DFT results

Calculations on a sheet of CuBiSeTe (space group R-3m) (1 layer) with HSE06+D3 yield a calculated band gap of 1.00 eV.